Experiment gives unstrained Pd4Se (P-421c) a band gap of 0 eV (a metal, no gap). With DFT (r2SCAN), we obtain for Pd4Se (space group P-421c) (+2.4% uniaxial strain along [001]) a computed energy band gap of 0.00 eV.
With HSE06+D3(BJ), we obtain for HfSnPt2Se8 (space group P2/m) (+1.2% uniaxial strain along [100]) a computed energy band gap of 0.43 eV.
With DD-PBE0, we obtain for CsKLi2ZrSe4 (space group P2) a computed energy band gap of 4.16 eV.
Calculations on rhombohedral RbNbCl$_6$ (space group R$\bar{3}$) (8 GPa) with hybrid DFT (HSE06) yield a computed energy band gap of 2.98 eV.
Calculations on trigonal Ta$_2$HfSiC$_4$ (space group P3m1) with DFT (LDA) yield a computed energy band gap of 0.00 eV.
With hybrid DFT (HSE06), we obtain for orthorhombic HfSn$_2$ (space group Cmcm) (-2.25% equibiaxial strain in (001)) a computed energy band gap of 0.00 eV.
With DFT-PBEsol, we obtain for tetragonal MgNaAgSnS$_4$ (space group I$\bar{4}$) (ε_[001] = +1.6%, uniaxial) a computed energy band gap of 1.35 eV.
With DFT (LDA), we obtain for orthorhombic BaAu$_2$GeSe$_4$ (space group I222) (keeping the BaAu$_2$SiSe$_4$ lattice) a computed energy band gap of 0.53 eV.
Calculations on triclinic Bi$_2$SnSe$_5$ (space group P1) with r²SCAN+D3(BJ) yield a computed energy band gap of 1.41 eV.
Calculations on monoclinic Be$_2$Sn$_2$P$_3$Sb (space group C2) (keeping the Be$_2$Sn$_2$P$_3$As lattice) with PBEsol+D3(BJ) yield a computed energy band gap of 0.20 eV.
Calculations on MgAuPdZn (space group F-43m) with hybrid DFT (HSE06) yield a computed energy band gap of 0.00 eV.
With HSE12s, we obtain for tetragonal V$_3$Cu$_2$ (space group I4/mmm) a computed energy band gap of 0.00 eV.
With DFT-PBEsol, we obtain for Cs2NaInBr5Cl (space group I4mm) a computed energy band gap of 2.01 eV.
Calculations on Ga4B3As7 (space group R3m) with B3PW91 yield a computed energy band gap of 1.39 eV.
With hybrid DFT (HSE06), we obtain for tetragonal IrAgCu$_2$ (space group P4/mmm) a computed energy band gap of 0.00 eV.
With DD-RSH-CAM, we obtain for monoclinic SrPb$_5$Te$_6$ (space group C2/m) (+1.5% equibiaxial strain in (010)) a computed energy band gap of 1.43 eV.
With HISS+SOC, we obtain for orthorhombic NiAuIn (space group Imma) (+3% [010] uniaxial strain, lateral dimensions fixed) a computed energy band gap of 0.00 eV.
With TASK, we obtain for MgPb2HgTe4 (space group Pm) a computed energy band gap of 1.23 eV.
Calculations on trigonal Pb$_5$HgS$_6$ (space group P$\bar{3}$m1) with WC yield a computed energy band gap of 0.43 eV.
With WC, we obtain for tetragonal BeZnSe$_2$ (space group P$\bar{4}$m2) (ε_[001] = +2%, uniaxial) a computed energy band gap of 2.16 eV.
Calculations on tetragonal BaRuIrAs$_2$ (space group I$\bar{4}$m2) with DFT (r2SCAN) yield a computed energy band gap of 0.00 eV.
Calculations on rhombohedral Ru$_2$NiCu (space group R$\bar{3}$m) with hybrid DFT (HSE06) yield a computed energy band gap of 0.00 eV.
Calculations on orthorhombic HfPb$_2$GeO$_8$ (space group Cmm2) with GW (G0W0@r²SCAN) yield a computed energy band gap of 1.23 eV.
With HSE06+D3(BJ), we obtain for monoclinic SnPtS$_3$Se (space group Cm) (+3% [001] uniaxial strain, lateral dimensions fixed) a computed energy band gap of 1.13 eV.
Calculations on tetragonal BeCdSe$_2$ (space group P$\bar{4}$m2) (+1% equibiaxial strain in (001)) with DFT (r2SCAN) yield a computed energy band gap of 2.04 eV.
Calculations on orthorhombic Ti$_4$Pt$_4$Pb$_3$Si (space group Amm2) (keeping the Ti$_4$Pt$_4$Ge$_3$Si lattice) with rev-vdW-DF2 yield a computed energy band gap of 0.76 eV.
With WC, we obtain for rhombohedral InBNP (space group R3m) a computed energy band gap of 0.00 eV.
With HISS, we obtain for tetragonal Au$_2$HgGeTe$_4$ (space group I$\bar{4}$2m) a computed energy band gap of 0.00 eV.
With hybrid DFT (HSE06), we obtain for tetragonal Ta$_4$WRu$_3$ (space group I4/mmm) a computed energy band gap of 0.00 eV.
Calculations on In3AlS6 (space group Cm) with rSCAN yield a computed energy band gap of 0.93 eV.
With HSE12s, we obtain for tetragonal NbNiSi$_2$ (space group P4/nmm) a computed energy band gap of 0.00 eV.
In experiments on MoVC (hexagonal), the band gap is 0 eV (a metal, no gap). With hybrid DFT (HSE06), we obtain for tetragonal MoVC (space group I$\bar{4}$2d) a computed energy band gap of 0.00 eV.